amorphous ternary oxide containing indium and gallium in a mole ratio of 1 to 5, O atom (neighbours Ga at 1.81 Å (which has 4 O), Ga at 2.03 Å (6 O), Ga at 2.05 Å (5 O), Ga at 2.19 Å (5 O); 2.34 Å from the defect) at an O vacancy (charge +2; the missing O was bonded to 3 Ga; nearest metals Ga at 2.1 Å, Ga at 2.5 Å, Ga at 2.8 Å, Ga at 3.1 Å and Ga at 3.2 Å), broadened by 1 eV, energy scale aligned to the experimental peak of ZnO
functional: r2SCAN with a full core hole
remark: not checked against measurements; a learned potential made the glass
peak absorption cross section at the oxygen K edge (1st peak out of 2): 1.19 Mb
O K-edge absorption cross section at the 2nd of 2 peaks: 0.95 Mb

amorphous ternary oxide containing indium and zinc in a mole ratio of 1 to 5, O atom (neighbours Zn at 2.04 Å (which has 4 O), Zn at 2.06 Å (4 O), Zn at 2.07 Å (4 O), In at 2.36 Å (6 O), In at 2.52 Å (6 O)), non-defective cell, melt-quench realization 5, spectrum broadened by 1 eV, photon energies calibrated using the experimental ZnO peak
functional: r2SCAN with half a core hole
remark: not checked against measurements; a learned potential made the glass
peak absorption cross section at the oxygen K edge (1st peak out of 2): 1.08 Mb
O K-edge absorption cross section at the 2nd of 2 peaks: 1.31 Mb

amorphous phase of In-Ga-Zn-O with 2:1:2 cation stoichiometry, O atom (neighbours In at 2.07 Å (which has 5 O), In at 2.08 Å (5 O), In at 2.09 Å (5 O)), non-defective cell, melt-quench realization 5, spectrum broadened by 1 eV, photon energies calibrated using the experimental ZnO peak
functional: r2SCAN with half a core hole
remark: not checked against measurements; a learned potential made the glass
peak absorption cross section at the oxygen K edge (1st peak out of 3): 1.02 Mb
O K-edge absorption cross section at the 2nd of 3 peaks: 0.85 Mb
O K-edge absorption cross section at the 3rd of 3 peaks: 0.58 Mb

amorphous ternary oxide containing indium and zinc in a mole ratio of 2 to 1, O atom (of a hydroxyl; neighbours In at 2.19 Å (which has 6 O), In at 2.22 Å (6 O), In at 2.25 Å (6 O); H at 1.012 Å; 1.01 Å from the defect) at interstitial H (charge +1; as a hydroxyl; nearest metals In at 2.6 Å, In at 2.7 Å, In at 2.8 Å, In at 2.9 Å and In at 3.0 Å), broadened by 1 eV, energy scale aligned to the experimental peak of ZnO
functional: LAK with a full core hole on r2SCAN geometries
remark: not checked against measurements; a learned potential made the glass
peak absorption cross section at the oxygen K edge (1st peak out of 2): 0.75 Mb
O K-edge absorption cross section at the 2nd of 2 peaks: 1.24 Mb

amorphous ternary oxide containing indium and gallium in a mole ratio of 2 to 1, O atom (neighbours Ga at 1.81 Å (which has 4 O), In at 2.13 Å (5 O), In at 2.15 Å (7 O); 2.25 Å from the defect) at an O vacancy (charge +2; the missing O was bonded to 2 In and 2 Ga; nearest metals Ga at 2.2 Å, In at 2.6 Å, In at 2.7 Å, Ga at 2.7 Å and Ga at 3.4 Å), broadened by 1 eV, energy scale aligned to the experimental peak of ZnO
functional: LAK with a full core hole on r2SCAN geometries
remark: not checked against measurements; a learned potential made the glass
peak absorption cross section at the oxygen K edge (1st peak out of 3): 1.01 Mb
O K-edge absorption cross section at the 2nd of 3 peaks: 0.74 Mb
O K-edge absorption cross section at the 3rd of 3 peaks: 0.57 Mb

amorphous ternary oxide containing indium and gallium in a mole ratio of 3 to 1, O atom (of a hydroxyl; neighbours Ga at 2.05 Å (which has 6 O), In at 2.15 Å (6 O); H at 0.973 Å; 0.97 Å from the defect) at interstitial H (charge +1; as a hydroxyl; nearest metals Ga at 2.2 Å, In at 2.6 Å, In at 3.0 Å, Ga at 3.1 Å and In at 3.2 Å), broadened by 1 eV, energy scale aligned to the experimental peak of ZnO
functional: r2SCAN with a full core hole
remark: not checked against measurements; a learned potential made the glass
peak absorption cross section at the oxygen K edge (1st peak out of 4): 1.38 Mb
O K-edge absorption cross section at the 2nd of 4 peaks: 0.80 Mb
O K-edge absorption cross section at the 3rd of 4 peaks: 0.64 Mb
O K-edge XAS peak cross-section (peak 4 of 4): 0.52 Mb

amorphous Ga-Zn oxide (Ga:Zn = 1:5), O atom (of a hydroxyl; neighbours Ga at 1.93 Å (which has 4 O), Zn at 2.13 Å (4 O), Zn at 2.19 Å (4 O); H at 0.993 Å; 0.99 Å from the defect) at interstitial H (charge +1; as a hydroxyl; nearest metals Zn at 2.4 Å, Ga at 2.5 Å, Zn at 2.6 Å, Ga at 2.6 Å and Zn at 2.8 Å), 1 eV broadening, energy scale calibrated to ZnO's measured peak
functional: r2SCAN with a full core hole
remark: not checked against measurements; a learned potential made the glass
peak absorption cross section at the oxygen K edge (1st peak out of 2): 1.66 Mb
O K-edge absorption cross section at the 2nd of 2 peaks: 0.36 Mb

amorphous phase of In-Ga-Zn-O with 3:2:1 cation stoichiometry, O atom (neighbours In at 2.16 Å (which has 6 O), In at 2.16 Å (5 O), In at 2.18 Å (5 O), In at 2.24 Å (6 O)), non-defective cell, melt-quench realization 7, spectrum broadened by 1 eV, photon energies calibrated using the experimental ZnO peak
functional: r2SCAN with a full core hole
remark: not checked against measurements; a learned potential made the glass
peak absorption cross section at the oxygen K edge (1st peak out of 2): 1.14 Mb
O K-edge absorption cross section at the 2nd of 2 peaks: 1.07 Mb

low-density a-InGaZnO4 model with ρ = 5.53 g·cm⁻³, O atom (neighbours Ga at 1.83 Å (which has 4 O), Zn at 1.98 Å (4 O), In at 2.16 Å (5 O), Zn at 2.49 Å (5 O)), non-defective cell, melt-quench realization 6, spectrum broadened by 1 eV, photon energies calibrated using the experimental ZnO peak
functional: LAK with a full core hole on r2SCAN geometries
remark: not checked against measurements; a learned potential made the glass
peak absorption cross section at the oxygen K edge (1st peak out of 2): 1.22 Mb
O K-edge absorption cross section at the 2nd of 2 peaks: 0.72 Mb

amorphous ternary oxide containing gallium and zinc in a mole ratio of 1 to 2, O atom (neighbours Zn at 1.89 Å (which has 4 O), Zn at 1.92 Å (4 O), Zn at 2.00 Å (4 O), Zn at 2.13 Å (3 O); 3.31 Å from the defect) at an O vacancy (charge 0; the missing O was bonded to 1 Ga and 2 Zn; nearest metals Zn at 1.6 Å, Zn at 1.6 Å, Ga at 1.6 Å, Zn at 3.3 Å and Zn at 3.4 Å), broadened by 1 eV, energy scale aligned to the experimental peak of ZnO
functional: r2SCAN with half a core hole
remark: not checked against measurements; a learned potential made the glass
peak absorption cross section at the oxygen K edge (1st peak out of 3): 0.99 Mb
O K-edge absorption cross section at the 2nd of 3 peaks: 0.77 Mb
O K-edge absorption cross section at the 3rd of 3 peaks: 0.50 Mb

amorphous ternary oxide containing gallium and zinc in a mole ratio of 1 to 1, O atom (neighbours Ga at 1.86 Å (which has 4 O), Ga at 1.94 Å (3 O), Zn at 1.94 Å (4 O); 3.08 Å from the defect) at an O vacancy (charge 0; the missing O was bonded to 1 Ga and 2 Zn; nearest metals Ga at 1.4 Å, Zn at 1.6 Å, Zn at 2.2 Å, Ga at 3.1 Å and Ga at 3.5 Å), broadened by 1 eV, energy scale aligned to the experimental peak of ZnO
functional: LAK with a full core hole on r2SCAN geometries
remark: not checked against measurements; a learned potential made the glass
peak absorption cross section at the oxygen K edge (1st peak out of 2): 0.98 Mb
O K-edge absorption cross section at the 2nd of 2 peaks: 0.87 Mb

amorphous phase of In-Ga-Zn-O with 3:1:1 cation stoichiometry, O atom (neighbours In at 2.08 Å (which has 5 O), In at 2.20 Å (6 O), In at 2.22 Å (5 O), In at 2.34 Å (5 O); 2.47 Å from the defect) at an O vacancy (charge +2; the missing O was bonded to 3 In and 1 Zn; nearest metals In at 2.2 Å, In at 2.4 Å, Zn at 2.7 Å, In at 2.7 Å and Zn at 2.9 Å), broadened by 1 eV, energy scale aligned to the experimental peak of ZnO
functional: r2SCAN with half a core hole
remark: not checked against measurements; a learned potential made the glass
peak absorption cross section at the oxygen K edge (1st peak out of 2): 1.31 Mb
O K-edge absorption cross section at the 2nd of 2 peaks: 0.72 Mb

amorphous ternary oxide containing indium and zinc in a mole ratio of 1 to 2, O atom (neighbours Zn at 2.04 Å (which has 4 O), Zn at 2.08 Å (4 O), In at 2.19 Å (4 O), In at 2.20 Å (6 O); 2.49 Å from the defect) at an O vacancy (charge +2; the missing O was bonded to 4 In; nearest metals In at 2.4 Å, In at 2.4 Å, In at 2.5 Å, In at 2.7 Å and Zn at 3.0 Å), broadened by 1 eV, energy scale aligned to the experimental peak of ZnO
functional: r2SCAN with half a core hole
remark: not checked against measurements; a learned potential made the glass; the structure isn't a minimum in HSE06
peak absorption cross section at the oxygen K edge (1st peak out of 2): 1.20 Mb
O K-edge absorption cross section at the 2nd of 2 peaks: 0.79 Mb

amorphous In-Ga-Zn oxide (In:Ga:Zn = 1:4:1), mean spectrum of 64 random O atoms, defect-free, 1 eV broadening, energy scale calibrated to ZnO's measured peak
functional: r2SCAN with a full core hole
remark: not checked against measurements; a learned potential made the glass
O K-edge peak absorption cross section (single peak): 1.02 Mb

amorphous Ga-Zn oxide (Ga:Zn = 5:1), O atom (neighbours Ga at 1.86 Å (which has 4 O), Ga at 1.89 Å (4 O), Ga at 1.98 Å (4 O); 1.81 Å from the defect) at an O vacancy (charge +2; the missing O was bonded to 3 Ga; nearest metals Ga at 1.8 Å, Ga at 2.4 Å, Ga at 2.6 Å, Ga at 2.9 Å and Ga at 3.3 Å), 1 eV broadening, energy scale calibrated to ZnO's measured peak
functional: r2SCAN with a full core hole
remark: not checked against measurements; a learned potential made the glass; includes a lasting rearrangement of the glass
peak absorption cross section at the oxygen K edge (1st peak out of 2): 1.31 Mb
O K-edge absorption cross section at the 2nd of 2 peaks: 0.41 Mb

amorphous phase of In-Ga-Zn-O with 1:1:4 cation stoichiometry, O atom (neighbours Ga at 1.81 Å (which has 4 O), Zn at 1.95 Å (4 O), Zn at 1.95 Å (4 O)), non-defective cell, melt-quench realization 5, spectrum broadened by 1 eV, photon energies calibrated using the experimental ZnO peak
functional: LAK with a full core hole on r2SCAN geometries
remark: not checked against measurements; a learned potential made the glass
peak absorption cross section at the oxygen K edge (1st peak out of 3): 1.03 Mb
O K-edge absorption cross section at the 2nd of 3 peaks: 0.50 Mb
O K-edge absorption cross section at the 3rd of 3 peaks: 0.48 Mb

amorphous ternary oxide containing gallium and zinc in a mole ratio of 2 to 1, O atom (of a hydroxyl; neighbours Ga at 1.93 Å (which has 5 O), Zn at 2.08 Å (5 O), Zn at 2.16 Å (5 O); H at 0.973 Å; 0.97 Å from the defect) at interstitial H (charge +1; as a hydroxyl; nearest metals Zn at 2.4 Å, Ga at 2.4 Å, Ga at 2.5 Å, Zn at 2.6 Å and Ga at 2.7 Å), broadened by 1 eV, energy scale aligned to the experimental peak of ZnO
functional: r2SCAN with a full core hole
remark: not checked against measurements; a learned potential made the glass
peak absorption cross section at the oxygen K edge (1st peak out of 2): 1.80 Mb
O K-edge absorption cross section at the 2nd of 2 peaks: 1.04 Mb

amorphous In-Ga-Zn oxide (In:Ga:Zn = 2:1:3), O atom (neighbours Zn at 1.97 Å (which has 4 O), In at 2.03 Å (5 O), In at 2.13 Å (6 O)), defect-free, quenched sample 6, 1 eV broadening, energy scale calibrated to ZnO's measured peak
functional: r2SCAN with half a core hole
remark: not checked against measurements; a learned potential made the glass
peak absorption cross section at the oxygen K edge (1st peak out of 2): 1.20 Mb
O K-edge absorption cross section at the 2nd of 2 peaks: 0.74 Mb

amorphous ternary oxide containing indium and gallium in a mole ratio of 1 to 2, O atom (neighbours In at 2.12 Å (which has 5 O), In at 2.12 Å (6 O), Ga at 2.13 Å (5 O), In at 2.20 Å (6 O)), non-defective cell, melt-quench realization 5, spectrum broadened by 1 eV, photon energies calibrated using the experimental ZnO peak
functional: r2SCAN with half a core hole
remark: not checked against measurements; a learned potential made the glass
peak absorption cross section at the oxygen K edge (1st peak out of 4): 0.93 Mb
O K-edge absorption cross section at the 2nd of 4 peaks: 0.79 Mb
O K-edge absorption cross section at the 3rd of 4 peaks: 0.86 Mb
O K-edge XAS peak cross-section (peak 4 of 4): 1.01 Mb

Ga2O3 (amorphous), O atom (neighbours Ga at 1.75 Å (which has 3 O), Ga at 1.81 Å (4 O); 2.66 Å from the defect) at an O vacancy (charge +2; the missing O was bonded to 3 Ga; nearest metals Ga at 2.4 Å, Ga at 2.5 Å, Ga at 2.7 Å, Ga at 3.1 Å and Ga at 3.7 Å), broadened by 1 eV, energy scale aligned to the experimental peak of ZnO
functional: r2SCAN with half a core hole
remark: not checked against measurements; a learned potential made the glass; includes a lasting rearrangement of the glass
peak absorption cross section at the oxygen K edge (1st peak out of 5): 0.55 Mb
O K-edge absorption cross section at the 2nd of 5 peaks: 0.66 Mb
O K-edge absorption cross section at the 3rd of 5 peaks: 1.10 Mb
O K-edge XAS peak cross-section (peak 4 of 5): 0.92 Mb
O K-edge XAS peak cross-section (peak 5 of 5): 0.41 Mb

amorphous phase of In-Ga-Zn-O with 4:2:3 cation stoichiometry, O atom (neighbours Ga at 1.82 Å (which has 4 O), In at 2.06 Å (5 O), Zn at 2.11 Å (5 O)), non-defective cell, melt-quench realization 6, spectrum broadened by 1 eV, photon energies calibrated using the experimental ZnO peak
functional: r2SCAN with a full core hole
remark: not checked against measurements; a learned potential made the glass
peak absorption cross section at the oxygen K edge (1st peak out of 4): 0.85 Mb
O K-edge absorption cross section at the 2nd of 4 peaks: 0.81 Mb
O K-edge absorption cross section at the 3rd of 4 peaks: 0.77 Mb
O K-edge XAS peak cross-section (peak 4 of 4): 0.46 Mb

amorphous In-Ga-Zn oxide (In:Ga:Zn = 2:3:1), O atom (neighbours Ga at 1.86 Å (which has 5 O), Ga at 1.87 Å (4 O), Ga at 1.93 Å (5 O)), defect-free, quenched sample 4, 1 eV broadening, energy scale calibrated to ZnO's measured peak
functional: r2SCAN with a full core hole
remark: not checked against measurements; a learned potential made the glass
peak absorption cross section at the oxygen K edge (1st peak out of 2): 1.42 Mb
O K-edge absorption cross section at the 2nd of 2 peaks: 0.40 Mb

amorphous In-Ga oxide (In:Ga = 1:1), O atom (neighbours Ga at 1.83 Å (which has 4 O), Ga at 1.90 Å (4 O), In at 2.13 Å (6 O)), defect-free, quenched sample 6, 1 eV broadening, energy scale calibrated to ZnO's measured peak
functional: LAK with a full core hole on r2SCAN geometries
remark: not checked against measurements; a learned potential made the glass
peak absorption cross section at the oxygen K edge (1st peak out of 3): 1.05 Mb
O K-edge absorption cross section at the 2nd of 3 peaks: 0.96 Mb
O K-edge absorption cross section at the 3rd of 3 peaks: 0.46 Mb

amorphous ternary oxide containing indium and zinc in a mole ratio of 1 to 1, O atom (neighbours In at 2.12 Å (which has 5 O), In at 2.14 Å (6 O), In at 2.16 Å (5 O)), non-defective cell, melt-quench realization 7, spectrum broadened by 1 eV, photon energies calibrated using the experimental ZnO peak
functional: r2SCAN with a full core hole
remark: not checked against measurements; a learned potential made the glass
peak absorption cross section at the oxygen K edge (1st peak out of 3): 1.02 Mb
O K-edge absorption cross section at the 2nd of 3 peaks: 0.66 Mb
O K-edge absorption cross section at the 3rd of 3 peaks: 0.68 Mb